Ba3Ti2O7 (space group Fmm2), -1% biaxial strain in the (001) plane / PET-MAD-S 1.6 (machine-learned potential) / E_strain 2.438 meV atom⁻¹ / mean in-plane stress (negative in compression) -2.781 GPa
tetragonal MgF2, (001) biaxial strain, ε = -2.4% / PBEsol / unit-cell parameter a 4.514 Å / lattice parameter c 3.106 Å / calculated density 3.268 g/cc / average nearest-neighbour interatomic distance 1.941 Å / minimum first-shell coordination distance d_min of Mg 1.941 Å / maximum first-shell Mg–neighbour separation r_max 1.995 Å; vs lab value: unstrained MgF2 (P42/mnm): density = 3.18 g/cm³ (Irtran 1); unstrained MgF2 (tetragonal, P42/mnm): a = 4.621 Å
A15 Nb3Pt, under 6 GPa pressure / WC / density of states within about 0.2 eV of the Fermi energy 1.168 states/eV per atom
PtS2, sheet / PBE / theoretical E_g (direct) 1.875 eV
ilmenite MgTiO3, under 10 GPa pressure / r2SCAN / lowest zone-center optical phonon frequency (negative if imaginary) 242.7 cm-1
monoclinic InGa3Se4 (space group Cm), ε_[100] = +0.75%, uniaxial / PBE+D3(BJ) / hole effective mass (harmonic mean over directions) 0.188 m0 / E_strain 0.090 meV atom⁻¹ / uniaxial normal stress (compression negative) 0.222 GPa
GeSi3C4 (space group Cm), +4.5% shear strain between [001] and [010] / r2SCAN / theoretical band-gap energy 2.27 eV
AlB3N4 (space group Pmm2) / rev-vdW-DF2 / E_f -0.93 eV atom⁻¹
cubic GeSiO4 (space group F-43m) / r2SCAN / theoretical band-gap energy 4.77 eV
orthorhombic KFeRuF6 (space group Imma) / PBE+U / E_f -2.41 eV atom⁻¹
rock-salt SnTe / r²SCAN+SOC / bulk modulus B 44 GPa; vs lab value: bulk modulus = 43.5 GPa (cubic, 300 K)
orthorhombic SnGe2O6 (space group C222) / PBE0@PBE / theoretical E_g (direct) 5.135 eV
tetragonal HfZr2CrN4 (space group P4mm) / PBE (remark: not the ground state) / mean atomic volume 11.4 A^3/atom
monoclinic InAlO3 (space group C2/m) / SevenNet-0+D3(BJ) (machine-learned potential) / lowest zone-center optical phonon frequency (negative if imaginary) 28.79 cm-1
β-Ga2O3 (space group C2/m) / HSE06@PBE / theoretical E_g (direct) 4.038 eV; vs lab value: smallest direct gap = 4.9 eV (β, ARPES)
rhombohedral NaBiO3 (space group R-3), using the NaNbO3 cell parameters / PBEsol / electron band mass 0.37 m0